First-principles data

We ran r²SCAN on trigonal ZnLi2Rb3F9 (space group #164) and found that its density of states at the Fermi level is 0.49 per eV per atom. When rhombohedral Ti2Se2S (space group #166) is calculated with r2SCAN+rVV10, the density of states at the Fermi level is 0.40 per eV per atom. We ran r²SCAN on Ca6Pt2N (space group P21/c) and found that its density of states at the Fermi level is 0.45 per eV per atom. We ran r²SCAN on BaPdCuAl5 (space group Imm2) and found that its density of states at the Fermi level is 0.29 per eV per atom. We ran r²SCAN on tetragonal Cu2RuSc2 (space group #139) and found that its density of states at the Fermi level is 0.41 per eV per atom. We ran r²SCAN on hexagonal Sn2IrRhMg4 (space group #187) and found that its density of states at the Fermi level is 0.35 per eV per atom. When Hf2VAuN (space group P4/mmm) is calculated with r²SCAN, the density of states at the Fermi level is 0.31 per eV per atom. When orthorhombic In2Co2La7 (space group #65) is calculated with r²SCAN, the density of states at the Fermi level is 1.01 per eV per atom. When rhombohedral AuRh2Y4 (space group #166) is calculated with r²SCAN, the density of states at the Fermi level is 0.57 per eV per atom. When MgNi2Zn (space group P4/mmm) is calculated with r²SCAN, the density of states at the Fermi level is 0.27 per eV per atom. We ran r²SCAN on tetragonal GaZnPt2Ca (space group #119) and found that its density of states at the Fermi level is 0.36 per eV per atom. When tetragonal ordered Mg0.5Zn0.5Au7 (space group #123) is calculated with r²SCAN, the density of states at the Fermi level is 0.29 per eV per atom.